pristine Cu(111) compared to a-SiO2 with a surface OH density of 4.1 per nm², initial uptake of methoxo(methyl)bis(methylcyclopentadienyl)hafnium after the inhibitor (dimethylamino)trimethylsilane (100 Pa; a full layer wherever it stays), precursor gas at 10 Pa
functional: transition-state theory on optB88-vdW//r2SCAN+rVV10 (no better than guessing on published processes)
remark: r2SCAN+rVV10 missed its lab check on sticking probabilities; first steps on ideal surfaces, not a film's selectivity; one patch of a glass that a learned potential made; the limits are for a further step that takes 1 s or no time; the reference surface relaxed to a lower form; the slab has a lower form; this approach missed its lab check on selectivity; uptake on Cu(111) may be too high; uptake on SiO2 is rough
lower limit of log10 of the uptake rate on Cu(111) over that on SiO2 (150 °C): 25.7
lower limit of log10 of the uptake rate on Cu(111) over that on SiO2 (250 °C): 21.0
upper limit of log10 of the uptake rate on Cu(111) over that on SiO2 (150 °C): 33.8
upper limit of log10 of the uptake rate on Cu(111) over that on SiO2 (250 °C): 27.6